Computed values

At the DFT-PBEsol level, a neutral Cd vacancy (V_Cd) (site 2 of 3) in monoclinic cadmium mercury zinc selenide (Cd3HgZn2Se6) (#8) (36-atom simulation cell) (remark: doubtful) shows a net μ_spin per cell of 0.366 Bohr magnetons and a largest local spin magnetic moment μ_spin of 0.043 Bohr magnetons.
According to r2SCAN+rVV10, a neutral Na antisite on the S site (Na_S) in trigonal Na2SO3 (#147) (36-atom simulation cell) has a net μ_spin per cell of 3 Bohr magnetons and a largest local spin magnetic moment μ_spin of 0.962 Bohr magnetons.
At the DFT-PBEsol level, vanadium at the Ti position in LiNbO3-type MgTiO3 (#161) (on 1 of 8 sublattice sites) shows a net μ_spin per cell of 1 Bohr magnetons and a largest local spin magnetic moment μ_spin of 0.874 Bohr magnetons.
According to DFT-PBEsol, Mn at the Re position (Mn_Re) in rhombohedral barium rhenium fluoride (BaReF6) (#166) (on 1 of 8 sublattice sites) has a net μ_spin per cell of 24 Bohr magnetons and a largest local spin magnetic moment μ_spin of 2.515 Bohr magnetons.
At the DFT-PBEsol level, a neutral Ag antisite on the Se site (Ag_Se) in tetragonal silver aluminum selenide (AgAlSe2) (#115) (32-atom simulation cell) (remark: doubtful: the moment doesn't fit the electron count, so bands are partly filled on this k-mesh) shows a net μ_spin per cell of 0.842 Bohr magnetons and a largest local spin magnetic moment μ_spin of 0.089 Bohr magnetons.
At the DFT (LDA) level, a neutral As interstitial in InGa3Al2As6 (P1) (24-atom cell) (remark: doubtful) shows a net μ_spin per cell of 0.000 Bohr magnetons and a largest local spin magnetic moment μ_spin of 0.000 Bohr magnetons.
According to DFT-PBEsol, Sb at the Te position (Sb_Te) (site 1 of 3) in trigonal MgCdSTe (#156) (on 1 of 12 sublattice sites) (remark: doubtful: the moment doesn't fit the electron count, so bands are partly filled on this k-mesh) has a net μ_spin per cell of 0.556 Bohr magnetons and a largest local spin magnetic moment μ_spin of 0.146 Bohr magnetons.
According to DFT-PBEsol, a neutral O vacancy (V_O) (2-fold site) in trigonal RbFeS2O8 (#147) (36-atom simulation cell) (remark: not the ground state) has a net μ_spin per cell of 15 Bohr magnetons and a largest local spin magnetic moment μ_spin of 3.893 Bohr magnetons.
According to DFT-HSE06, Pb at the Cd position (Pb_Cd) in tetragonal cadmium mercury telluride (CdHgTe2) (#122) (on 1 of 8 sublattice sites) has a net μ_spin per cell of 0.000 Bohr magnetons and a largest local spin magnetic moment μ_spin of 0.000 Bohr magnetons.
According to DFT-HSE06, a neutral In vacancy (V_In) in rhombohedral indium gallium phosphide (InGaP2) (#166) (32-atom simulation cell) (remark: doubtful) has a net μ_spin per cell of 0.500 Bohr magnetons and a largest local spin magnetic moment μ_spin of 0.067 Bohr magnetons.
According to mBJ, Ca at the Cr position (Ca_Cr) in C40 CrSi2 (#180) (on 1 of 9 sublattice sites) (remark: doubtful) has a net μ_spin per cell of 0.371 Bohr magnetons and a largest local spin magnetic moment μ_spin of 0.095 Bohr magnetons.
According to PBEsol+SOC, Se at the Cl position (Se_Cl) (next to 2 Cd) in monoclinic potassium cadmium chloride (K2CdCl4) (#12) (on 1 of 16 sublattice sites) has a net μ_spin per cell of 0.973 Bohr magnetons, a largest local spin magnetic moment μ_spin of 0.469 Bohr magnetons and a maximum on-site orbital magnetic moment (absolute value) of 0.033 Bohr magnetons.